Q: What does DFT-PBE give for perovskite caesium calcium chloride (+3% (110) biaxial strain)?
A: The volume is 33.9 Å³ per atom.